hybrid DFT (HSE06) gives NbLaSrBaO₆ [Cm] a computed band gap of 4.79 eV.

hybrid DFT (HSE06) predicts that AuPF₆ [C2/c] (remark: doubtful: it includes the strain energy of another functional's geometry) has an energy relative to the Fm-3m structure of -20.50 meV/atom.

DFT (LDA) gives AlPd₃ [Fm3̄m] a density of states within about 0.2 eV of the Fermi level of 0.363 states/eV per atom and a mean Fermi velocity of 6.548 10⁵ m/s.

hybrid DFT (HSE06) gives Li₉NO₃ [Pm3̄m] a volume of 8.1 Å³/atom.

DFT (LDA) gives C₂₄H₁₂B₂N₄S₄ [P1̄] a computed band gap of 0.50 eV.

hybrid DFT (HSE06) gives InCs₂F₅ [P4/mmm] a computed smallest direct gap of 7.040 eV.

rev-vdW-DF2 gives HfZrSe₄ [P2/m] a formation energy of -1.36 eV/atom.

DFT (PBEsol) predicts that In5C3N [P63mc] (remark: without LO-TO splitting) has a highest zone-center phonon frequency of 560 cm-1.

hybrid DFT (HSE06) gives V (vanadium) [Im3̄m] (uniaxial strain ∥ [111]: +2.25%) a density of states within about 0.2 eV of the Fermi level of 1.307 states/eV per atom, a mean Fermi velocity of 5.210 10⁵ m/s, an energy relative to the unstrained cell of -1.396 meV/atom and a uniaxial stress, positive in tension of -0.218 GPa.

DFT (PBEsol) predicts that Ag₄KRbCs₆P₄ [Cm] has a density of 4.759 g/cm³, a mean distance to the nearest neighbour of 2.997 Å, a lattice constant a of 13.06 Å, a lattice constant b of 12.28 Å, a lattice constant c of 7.879 Å and a β of the conventional cell of 125.3 °.

DFT (r2SCAN) gives SnCo₄Ti₈Sb₃ [Cm] a computed band gap of 0.00 eV.

DFT (PBEsol) predicts that Mn2Ga2Si [P-3m1] (spins ferromagnetic) has a net magnetic moment of 0.70 μB/atom.